According to r2SCAN+rVV10, the etch step (*N)2SiF2 + HF(g) + NH3(g) → (*N)SiF3 + *NH + NH3(g) (HF breaking the Si-N back bond, with NH3 as the proton's relay; once the site has reacted with 1 HF; the site also has a dative bond to *NH2) on β-Si3N4(0001) with F and NH coverages of 6.0 and 6.0 nm⁻² (supercell cross-section 1.50 nm²) (remark: one edge is a state of the slab's back; other bonds change too) has a highest occupied energy level of the slab relative to vacuum after the reaction step and removal of any gaseous product of -6.44 eV and a lowest unoccupied energy level of the slab relative to vacuum after the reaction step and removal of any gaseous product of -1.85 eV.

At the r2SCAN+rVV10 level, the etch step (*O)3SiF + HF(g) + HF(g) → (*O)2SiF2 + *OH + HF(g) (HF breaking the Si-O back bond, with a second HF as the proton's relay) on α-quartz SiO2(10-10) surface with 7.6 vicinal Si-OH groups per nm² (supercell cross-section 1.31 nm²) (remark: the reference surface relaxed to a lower form) shows a highest occupied energy level of the slab relative to vacuum after the reaction step and removal of any gaseous product of -8.49 eV, a lowest unoccupied energy level of the slab relative to vacuum after the reaction step and removal of any gaseous product of -2.11 eV and a shift in the out-of-plane dipole per cell relative to the pre-step surface (positive toward vacuum, after reaction and loss of any volatile product) of -0.14 e Å.

At the r2SCAN+rVV10 level, the etch step COF2(g) → COF (on 1 La and 1 O) + F (on 3 La), with the surface's La-O formed (COF2 breaking its C-F bond) on bare hexagonal La2O3(0001) (1.20 nm² cell) shows a vacuum-aligned HOMO level of the starting slab of -5.80 eV, a position of the slab's lowest empty level prior to reaction, with the vacuum level set to zero of -1.34 eV and a change in outward dipole moment per cell from the initial surface to the adsorbed products of -0.33 e Å.

At the r2SCAN+rVV10 level, the reaction O-GaMe2* + H2O → O-GaMe(OH)* + CH4 (co-reactant's ligand exchange; following O-H* + GaMe3 → O-GaMe2* + CH4; the grafted Ga is bonded to one O and one OH of the surface) on hydroxylated monoclinic HfO2(-111), with 2.3 terminal OH and 2.3 bridging OH per nm² (slab area 1.31 nm² per cell) shows a highest occupied level of the slab relative to the vacuum level after the reaction and removal of any gaseous product of -6.57 eV, a slab LUMO energy relative to vacuum after the reaction step (any gaseous product removed) of -1.75 eV and a difference in surface-normal dipole per cell, reacted surface without any gaseous product minus the step's starting surface (positive towards the vacuum) of 0.25 e Å.

According to r2SCAN+rVV10, the etch step *In + *AsH2 + HF(g) → *In-F + AsH3(g) (HF turning AsH2 into AsH3; once the site has reacted with 2 HF) on bare InAs(110) (1.57 nm² cell) (remark: its k-points omit Γ, so the gap may be too wide) has a vacuum-aligned HOMO level of the starting slab of -5.46 eV, a position of the slab's lowest empty level prior to reaction, with the vacuum level set to zero of -3.73 eV, a highest occupied energy level of the slab relative to vacuum after the reaction step and removal of any gaseous product of -5.76 eV and a lowest unoccupied energy level of the slab relative to vacuum after the reaction step and removal of any gaseous product of -4.13 eV.

At the r2SCAN+rVV10 level, the reaction Si-H* + Zr(NMe2)4 → Si-NMe2* + ZrH(NMe2)3 (ligand's swap with surface hydrogen) on H/Si(100)-(2×1) with one H at each end of every dimer (slab area 1.18 nm² per cell) (remark: its k-points omit Γ, so the gap may be too wide) shows a vacuum-referenced highest occupied level of the unreacted slab of -5.26 eV, a slab ε_LUMO referenced to the vacuum level (before reaction) of -3.56 eV, a highest occupied level of the slab relative to the vacuum level after the reaction and removal of any gaseous product of -4.88 eV and a slab LUMO energy relative to vacuum after the reaction step (any gaseous product removed) of -3.29 eV.

According to r2SCAN+rVV10, the etch step *AsH2 + *AsH → *As + AsH3(g) (AsH3 forming from AsH2 and a neighbouring AsH; once the site has reacted with 3 HBr) on clean In0.5Ga0.5As(110) surface (supercell cross-section 1.46 nm²) (remark: its k-points omit Γ, so the gap may be too wide; the alloy is an ordered stand-in; the product's form varies between like surfaces) has a highest occupied energy level of the slab relative to vacuum after the reaction step and removal of any gaseous product of -6.22 eV and a lowest unoccupied energy level of the slab relative to vacuum after the reaction step and removal of any gaseous product of -4.60 eV.

At the r2SCAN+rVV10 level, the etch step (*Ge)2(*GeH)GeCl + HF(g) → (*Ge)2GeClF + *GeH2 (HF breaking the Ge-Ge dimer bond) on (2×1)-reconstructed Ge(100) surface with each dimer atom capped by a single H (supercell cross-section 1.28 nm²) (remark: its k-points omit Γ, so the gap may be too wide) shows a vacuum-aligned HOMO level of the starting slab of -5.22 eV and a position of the slab's lowest empty level prior to reaction, with the vacuum level set to zero of -3.83 eV.